Calculated properties

Al [Fm-3m], (111) cleavage through a layer of substitutional Cd on Al sites, 3.63 Cd per nm² or 1 per 4 primitive cells of the plane, neutral cell, cut between atomic planes 2.30 Å apart by r²SCAN (remark: not checked against measurements) -> change in unrelaxed cleavage energy per Cd atom with respect to the pristine crystal -0.52 eV, σ_max of the rigid traction–separation curve 11.1 GPa, relative change in maximum cleavage stress compared with the pristine crystal -18.1 %